Simulation summary

4H-SiC, H-O pair ($\mathrm{H_{i}}$–$\mathrm{O_{i}}$), spin-polarized, total moment 1 μB at charge state 0 and 0 μB at charge state -1, not the lowest-energy structure but a metastable one at charge state 0 by DFT (r2SCAN) (remark: one charge is never the lowest (negative U); such barriers missed their lab check, and real ones can be far lower) -> classical electron-capture energy barrier from the crossing of the configuration-coordinate curves, initial charge 0 0.91 eV
diamond cubic Si in Fd-3m, N on Si's site next to interstitial Ni, net spin 0 μB at charge +1 and 1 μB at charge 0, in a metastable form at charge 0 by DD-r2SCAN (remark: from an extrapolated curve; such barriers missed their lab check, and real ones can be far lower) -> classical barrier for hole capture at charge state 0 (configuration-coordinate diagram) 0.01 eV
ZnO, Pt at the Zn position, total spin moment of 1 μB in the +1 charge state and 0 μB in the 0 charge state by DD-r2SCAN (remark: the spin is unsure; from an extrapolated curve; such barriers missed their lab check, and real ones can be far lower) -> classical barrier for hole capture at charge state 0 (configuration-coordinate diagram) 0.32 eV
monoclinic HfO2 in P21/c, vacancy of O next to interstitial H, on the O site with 3 Hf neighbours at a mean 2.08 Å, net spin 0 μB at charge +3 and 1 μB at charge +2 by HISS (remark: one charge is never the lowest (negative U); the pair isn't bound at some charges; from an extrapolated curve; such barriers missed their lab check, and real ones can be far lower) -> classical electron-capture energy barrier from the crossing of the configuration-coordinate curves, initial charge +3 0.27 eV
beta-Ga$_{2}$O$_{3}$, Be at the Ga position, Ga site type: 4 × O at mean 1.84 Å, spin polarization 2 μB at q = +1 and 1 μB at q = 0 by hybrid DFT (HSE06) (remark: the same atoms are lower as another defect; the host also self-traps holes; from an extrapolated curve; such barriers missed their lab check, and real ones can be far lower) -> classical barrier for hole capture at charge state 0 (configuration-coordinate diagram) 0.08 eV, Marcus barrier for hole capture in charge state 0 0.08 eV
anatase TiO2 in I41/amd, vanadium (V, which isn't a vacancy) on Ti's site, net spin 1 μB at charge +2 and 0 μB at charge +1 by DFT (r2SCAN) (remark: the same atoms are lower as another defect; one charge would lose its carrier to a band; the host also self-traps holes; from an extrapolated curve; such barriers missed their lab check, and real ones can be far lower) -> classical barrier for hole capture at charge state +1 (configuration-coordinate diagram) 0.21 eV, Marcus barrier for hole capture in charge state +1 0.23 eV
α-Al2O3 in R-3c, Hf on Al's site next to interstitial H, net spin 0 μB at charge +2 and 1 μB at charge +1, in a metastable form at charge +2 by DFT (r2SCAN) (remark: one charge is never the lowest (negative U); the pair isn't bound at some charges; one vibration describes it poorly; such barriers missed their lab check, and real ones can be far lower) -> classical electron-capture energy barrier from the crossing of the configuration-coordinate curves, initial charge +2 0.27 eV, electron capture barrier from Marcus theory (initial charge state +2) 0.00 eV, classical barrier for hole capture at charge state +1 (configuration-coordinate diagram) 0.00 eV, Marcus barrier for hole capture in charge state +1 0.05 eV
AlN, Si-vacancy pair ($\mathrm{Si_{Al}}$–$\mathrm{Va_{N}}$), spin-polarized, total moment 1 μB at charge state -1 and 0 μB at charge state -2, not the lowest-energy structure but a metastable one at charge state -1 by HISS (remark: one charge is never the lowest (negative U); such barriers missed their lab check, and real ones can be far lower) -> classical electron-capture energy barrier from the crossing of the configuration-coordinate curves, initial charge -1 0.11 eV, electron capture barrier from Marcus theory (initial charge state -1) 0.04 eV